| Crystal | Space group | Case | Method | Remark | Highest zone-center phonon [cm⁻¹] |
|---|---|---|---|---|---|
| ordered Cd2Sn0.5Si0.5O4 | I-4, no. 82 | constrained to the Zn4SnSiO8 lattice | r2SCAN | without LO-TO splitting | 906 |